Calculated properties

Task: estimate the r2SCAN meta-GGA result for an O atom (bonded to 2 In and 1 Zn; 3.89 Å from the defect) at an O vacancy (charge +2; the missing O was bonded to 1 In, 1 Ga and 1 Zn; nearest metals In at 2.6 Å, Zn at 2.9 Å and Zn at 3.4 Å) in low-density non-crystalline InGaZnO₄ (mass density 5.24 g/cm³) (remark: not checked against measurements; a learned potential made the glass; includes a lasting rearrangement of the glass; without the cell's charged background, about 0.2 eV higher per unit of positive charge; with the core hole its sign may differ).
Answer: initial-state O 1s binding-energy shift (relative to its element's mean in the defect-free film) -0.48 eV and initial-state O 1s binding-energy shift (relative to the same atom without the defect) 0.26 eV